- TaVC₂ (P4/mmm), O_C defect (next to 4 Ta and 2 V), 1 out of 16: DFT-PBEsol DOS near EF (about ±0.4 eV) 0.481 states/eV per atom
- Ta2WSi6 (C222): DFT-r2SCAN DOS near EF (about ±0.4 eV) 0.258 states/eV per atom
- MoSiC₂ (P6₃mc), P_C defect (3-fold site), dopant: P, 25%: PW91 DOS near EF (about ±0.4 eV) 0.541 states/eV per atom
- AlHf₃C (Cmcm): DFT-PBE DOS near EF (about ±0.4 eV) 0.554 states/eV per atom
- IrO₂ (P4₂/mnm), Cl_O defect, 1 out of 16: DFT (LDA) DOS near EF (about ±0.4 eV) 0.479 states/eV per atom
- MoVSTe₃ (P3m1), Br_Te defect (site 2 of 3), 1 out of 12: rVV10 DOS near EF (about ±0.4 eV) 0.357 states/eV per atom, spin polarization near the Fermi level -30.95 %, net μ_spin per cell 2.907 μ_B, largest atomic spin magnetic moment 0.692 μ_B
- Zr₂CN (P4/mmm), neutral Vac_N defect (site 2 of 2), 48-atom host supercell: DFT-r2SCAN DOS near EF (about ±0.4 eV) 0.238 states/eV per atom
- Si₇C (P-43m), P_Si defect (next to 1 C), 1 out of 28: PBE+D3(BJ) DOS near EF (about ±0.4 eV) 0.125 states/eV per atom
- VTa₄C₅ (R-3m), Mo_Ta defect (site 2 of 2), 1 out of 16: DFT-PBE (remark: doubtful: the cells may differ in a second way, such as a distortion that only some of them made, so their differences needn't come from the stated change) DOS near EF (about ±0.4 eV) 0.346 states/eV per atom
- Sn₃Ag₁₂Sb (Pmm2), neutral Sn_Ag defect (site 5 of 8), 32-atom host supercell: DFT-PBEsol (remark: doubtful) DOS near EF (about ±0.4 eV) 0.249 states/eV per atom
- alpha-SnO (P4/nmm): revPBE+D3(BJ) DOS near EF (about ±0.4 eV) 0.046 states/eV per atom
- cubic ReO₃, neutral Vac_O defect, 32-atom host supercell: MS2 (remark: doubtful) DOS near EF (about ±0.4 eV) 0.326 states/eV per atom
- WTaS₃Se (P3m1), Sb_S defect (site 3 of 6), dopant: Sb, 16.7%: rev-vdW-DF2 DOS near EF (about ±0.4 eV) 0.305 states/eV per atom
- delafossite CoPtO₂: DFT-PBEsol DOS near EF (about ±0.4 eV) 0.231 states/eV per atom
- WNbS₄ (C2/m): PBE+D3(BJ) (remark: doubtful) DOS near EF (about ±0.4 eV) 0.427 states/eV per atom
- NiCoTiSi₆ (P3m1), neutral Vac_Ti defect, 36-atom host supercell: DFT-PBEsol DOS near EF (about ±0.4 eV) 0.308 states/eV per atom
- cubic Laves phase Pd₂Sr (Fd-3m), neutral Vac_Sr defect, 24-atom host supercell: DFT-r2SCAN DOS near EF (about ±0.4 eV) 0.375 states/eV per atom
- Hf2S2SeTe (P3m1), Bi substituting for Te, 1 in 4: DFT-r2SCAN (remark: doubtful) DOS near EF (about ±0.4 eV) 0.215 states/eV per atom
- NiCoBa₂O₅ (P4/mmm): DFT-PBEsol DOS near EF (about ±0.4 eV) 0.726 states/eV per atom, spin polarization near the Fermi level -77.41 %, largest atomic spin magnetic moment 2.436 μ_B
- TiHf₇C₅ (Cm): DFT-r2SCAN DOS near EF (about ±0.4 eV) 0.392 states/eV per atom, mixing enthalpy with respect to R-3m Hf₈C₅ and R-3m Ti₈C₅ 14.33 meV per atom
- L12-ordered Pt₃Ni: DFT-PBEsol DOS near EF (about ±0.4 eV) 1.427 states/eV per atom, spin polarization near the Fermi level -30.66 %, largest atomic spin magnetic moment 0.739 μ_B
- Ag₃Co₃Fe₂ (P4mm), Ni_Fe defect (4-fold site), dopant: Ni, 12.5%: DFT-PBEsol DOS near EF (about ±0.4 eV) 0.852 states/eV per atom, spin polarization near the Fermi level -61.31 %, net μ_spin per cell 39.25 μ_B, largest atomic spin magnetic moment 2.879 μ_B
- PdPtTe₂Se₂ (Pm), neutral Se_Pd defect, 24-atom host supercell: DFT-PBEsol DOS near EF (about ±0.4 eV) 0.384 states/eV per atom
- SnInAg₂ (P4/mmm): DFT-PBEsol DOS near EF (about ±0.4 eV) 0.344 states/eV per atom, c11 96.66 GPa, c12 63.11 GPa, c13 66.72 GPa, c33 106.4 GPa, c44 -3.16 GPa